First-principles data

r2SCAN, against HSE06's band edges predicts that the B_Si defect in silicon(IV) selenide (I4̄2d) has an acceptor ionization energy ΔE_A from the valence band edge of 2.24 eV and a depth of the defect's deepest level from the nearer band edge of 1.51 eV.
r2SCAN, against HSE06's band edges predicts that Ga on Ge's site in RbSr2Y2Ge2O8(AsO4) (I41/acd) has an acceptor ionization energy ΔE_A from the valence band edge of 1.84 eV and a depth of the defect's deepest level from the nearer band edge of 1.84 eV.
r2SCAN, against HSE06's band edges predicts that the Be_Al defect in ZnAlON (Pmn2₁) has an acceptor ionization energy ΔE_A from the valence band edge of 1.68 eV and a depth of the defect's deepest level from the nearer band edge of 1.68 eV.
r2SCAN, against HSE06's band edges predicts that the Sb_Se defect in BaSrSn₂Se₃S (P2₁) has an acceptor ionization energy ΔE_A from the valence band edge of 0.67 eV and a depth of the defect's deepest level from the nearer band edge of 0.67 eV.
r2SCAN, against HSE06's band edges predicts that the P_S defect in chalcopyrite CuBS₂ has an acceptor ionization energy ΔE_A from the valence band edge of 1.17 eV, a depth of the defect's deepest level from the nearer band edge of 1.17 eV, a photon energy at the acceptor emission maximum of 1.51 eV and a classical barrier for nonradiative carrier capture of 6.26 eV.
r2SCAN, against HSE06's band edges predicts that substitutional K on the Zn site in Cs2Zn3S4 (Ibam) has an acceptor ionization energy ΔE_A from the valence band edge of 1.09 eV.
r2SCAN, against HSE06's band edges predicts that the Li_Zn defect in ZnGaON (Pmn2₁) has an acceptor ionization energy ΔE_A from the valence band edge of 0.96 eV and a depth of the defect's deepest level from the nearer band edge of 0.96 eV.
r2SCAN, against HSE06's band edges gives P on S's site in Li5Ba6Cu5CdGe4Si2S24 (P1) an acceptor ionization energy ΔE_A from the valence band edge of 1.06 eV, a depth of the defect's deepest level from the nearer band edge of 1.06 eV and a classical barrier for nonradiative carrier capture of 2.28 eV.
a hydrogen-like model (on r2SCAN+rVV10's band mass) gives the Hᵢ defect in Cd₃Sn₂TeI₄Br₄ (P3̄m1) (remark: a hydrogen-like estimate) an acceptor ionization energy ΔE_A from the valence band edge of 0.08 eV and a depth of the defect's deepest level from the nearer band edge of 0.08 eV.
r2SCAN+rVV10, against HSE06's band edges gives Ag on Cd's site in Mg4CdTe5 (I-4) an acceptor ionization energy ΔE_A from the valence band edge of 0.88 eV, a depth of the defect's deepest level from the nearer band edge of 0.88 eV, a photon energy at the acceptor emission maximum of 1.84 eV and a classical barrier for nonradiative carrier capture of 3.61 eV.
r2SCAN, against HSE06's band edges gives the Li_Be defect in CdBe₂Se₃ (Cmc2₁) an acceptor ionization energy ΔE_A from the valence band edge of 0.37 eV and a depth of the defect's deepest level from the nearer band edge of 0.37 eV.
r2SCAN, against HSE06's band edges predicts that the Li_Be defect in CuMg₄Zn₄Be₆AlTe₁₆ (I4̄) has an acceptor ionization energy ΔE_A from the valence band edge of 0.55 eV, a depth of the defect's deepest level from the nearer band edge of 0.55 eV, a photon energy at the acceptor emission maximum of 1.80 eV and a classical barrier for nonradiative carrier capture of 6.18 eV.